Simulation summary

With r²SCAN, we obtain for HfZr4Ag (P4/mmm) a L* value of 81, an a* of 1, a CIELAB b* of 5 and a chroma (C*ab) of 5.
With r²SCAN, we obtain for V₅Mo₂Al (I4/mmm, #139) a L* value of 79, an a* of 2, a CIELAB b* of -1 and a chroma (C*ab) of 2.